Ti9N in Cmmm | r²SCAN | V/N 16 Å³ per atom
FeInTh2PO5 in P4/nmm | r²SCAN | V/N 16 Å³ per atom